At the RPBE on r2SCAN geometries level, Nb in solid solution in Ti2N (dititanium nitride) in P4_2/mnm, tetragonal (rich limits set by the pure elements or spontaneous vacancies, ignoring other compounds) (remark: the same calculation in r2SCAN missed its lab check) shows an activation energy for Ti-vacancy-mediated diffusion at equilibrium under Ti-rich conditions, referenced to the most stable site of 6.03 eV and a N-rich equilibrium activation enthalpy of diffusion via V_Ti, with its most stable site as the zero of energy of 4.26 eV.